Task: estimate the r²SCAN+D3(BJ) result for SrPt2Zn3 [P6/mmm].
Answer: density of states within about 0.4 eV of the Fermi level 0.342 states/eV per atom

Task: estimate the SCAN+rVV10 result for a neutral missing Te atom (site 5 of 7) in HfZr3SeTe7 [Pm] (24-site supercell).
Answer: density of states within about 0.4 eV of the Fermi level 0.402 states/eV per atom

Q: What does DFT-PBEsol give for a Pb-for-Sn substitution in SrLa2Sn2 [P4/mbm] (sublattice concentration 1/12)?
A: The density of states within about 0.4 eV of the Fermi level is 0.815 states/eV per atom.

Task: estimate the rev-vdW-DF2 result for a Sb-for-Ni substitution (site 1 of 2) in Ni3GeS4 [I-42m] (sublattice concentration 1/12).
Answer: density of states within about 0.4 eV of the Fermi level 0.703 states/eV per atom

Task: estimate the DFT-PBEsol result for Fe13Ge3 [Pm-3m].
Answer: density of states within about 0.4 eV of the Fermi level 0.970 states/eV per atom, spin polarisation near the Fermi level -4.17 % and largest spin moment on one atom 2.431 μB

Task: estimate the hybrid DFT (HSE06) result for a Ga-for-In substitution (8-fold site) in Ca3Zn8In3 [C2/m] (sublattice concentration 1/6).
Answer: density of states within about 0.4 eV of the Fermi level 0.318 states/eV per atom

Task: estimate the AM05 result for Y at a substitutional site in Ta [Im-3m] (sublattice concentration 1/32).
Answer: density of states within about 0.4 eV of the Fermi level 1.324 states/eV per atom

Task: estimate the DFT-PBEsol result for a Lu-for-La substitution in La2Au3GaAl4 [C222] (sublattice concentration 1/6).
Answer: density of states within about 0.4 eV of the Fermi level 0.436 states/eV per atom

Q: What does vdW-DF-cx give for a neutral Ge-on-Sn antisite in SnGe6Si [R3] (32-site supercell)?
A: The density of states within about 0.4 eV of the Fermi level is 0.171 states/eV per atom.

Q: What does r²SCAN+SOC give for Hf3TiC2S2 [P3m1]?
A: The density of states within about 0.4 eV of the Fermi level is 0.232 states/eV per atom.

Task: estimate the HSE03 result for a neutral missing Mo atom (site 1 of 4) in V3Mo5N8 [P2/m] (32-site supercell).
Answer: density of states within about 0.4 eV of the Fermi level 0.314 states/eV per atom

Task: estimate the MN15-L result for Cr3WMo2C6 [P3m1].
Answer: density of states within about 0.4 eV of the Fermi level 0.281 states/eV per atom

Task: estimate the DFT-PBEsol result for MgLa2YO [P4/mmm].
Answer: density of states within about 0.4 eV of the Fermi level 0.821 states/eV per atom

Task: estimate the SCAN+rVV10 result for HfZrMoRh [F-43m].
Answer: density of states within about 0.4 eV of the Fermi level 0.801 states/eV per atom

Q: What does HSEsol give for a Sn-for-Si substitution (9-fold site) in ScRh3Si7 [R-3c] (sublattice concentration 1/28)?
A: The density of states within about 0.4 eV of the Fermi level is 0.137 states/eV per atom.

Task: estimate the r²SCAN+D3(BJ) result for Nb7AlB6 [P-1] (pair in the close arrangement).
Answer: density of states within about 0.4 eV of the Fermi level 0.253 states/eV per atom

Task: estimate the r²SCAN+D3(BJ) result for a neutral missing Mg atom (next to 4 Mg and 4 Zn) in Mg2ScZn [F-43m] (32-site supercell).
Answer: density of states within about 0.4 eV of the Fermi level 0.392 states/eV per atom

Task: estimate the DFT (r2SCAN) result for a Ni-for-Co substitution (next to 2 B) in Co21Ga2B6 [Fm-3m] (sublattice concentration 1/21).
Answer: density of states within about 0.4 eV of the Fermi level 0.910 states/eV per atom, spin polarisation near the Fermi level -59.54 %, net spin moment of the cell 24.04 μB and largest spin moment on one atom 1.956 μB

Q: What does MS1 give for Os substituting for Ru in BaRu4Sb12 [Im-3] (1 in 8)?
A: The density of states within about 0.4 eV of the Fermi level is 0.621 states/eV per atom.

Task: estimate the DFT-PBEsol result for a Cd-for-Ga substitution (site 1 of 6) in Ga2NP [Cm] (sublattice concentration 1/12).
Answer: density of states within about 0.4 eV of the Fermi level 0.095 states/eV per atom

Task: estimate the r²SCAN+rVV10 result for CuCoNiS4 [Imma].
Answer: density of states within about 0.4 eV of the Fermi level 0.347 states/eV per atom

Task: estimate the DFT (r2SCAN) result for a neutral Fe vacancy in Ta4FePt [P4/mcc] (24-atom cell).
Answer: density of states within about 0.4 eV of the Fermi level 0.934 states/eV per atom

Task: estimate the SOGGA result for TiCo8 [I4/mmm] (remark: doubtful).
Answer: density of states within about 0.4 eV of the Fermi level 1.145 states/eV per atom, spin polarisation near the Fermi level -60.95 % and largest spin moment on one atom 1.474 μB

Q: What does DFT-PBEsol give for Zr2Ir3PtSi4 [P-4m2]?
A: The density of states within about 0.4 eV of the Fermi level is 0.383 states/eV per atom.